First-principles data

Formula; System; Functional; d(Ge–N) for the bond to the leaving group [Å]; Unsigned wavenumber of the imaginary mode [1/cm]; Bond-forming Ge–O distance [Å]; Forming bond–leaving group bond angle [deg]
fourth transition state in the aqueous cleavage of the Ge-N bond of GeF3-NH2 (a cluster model of the oxidised surface of a nitride of Ge) by water; "3 further explicit waters, in pure water, associative path; at this point: Ge-O forms"; B3LYP-D4/C-PCM; 1.994; 88; 3.159; 91